Q: What does HSE06//r²SCAN+rVV10 give for the removal of one surface atom as SiF3(g) on 4H-SiC(000-1) slab whose top C atoms each carry one H, after adsorbing 4.1 HF per nm² (periodic surface cell, 0.98 nm² in area) (remark: not checked against measurements; a rebuilt layer, which a real surface needn't reach; an upper bound; on the hexagonally stacked one of this polytype's two terraces)?
A: The minimum removal energy over the sites sampled, any ligands coming from the surface is 3.82 eV.

Q: What does RPBE//rev-vdW-DF2 give for the reaction NiCp(NO)* → Ni(cyclo[CCHCHCHCH])(NO)* + H* on Ni/Si-terminated NiSi(111) precovered with 2.6 N(CH3)2 per nm² (slab area 1.16 × 10⁻¹⁴ cm² per cell) (remark: the layer rearranges into a higher form than its reference, and a lower one may exist; an adsorbed state may be short-lived; a lower path may have been missed; the reactant is unbound in this method, so this means little)?
A: The energy barrier for the surface reaction from the adsorbed initial state is 1.72 eV.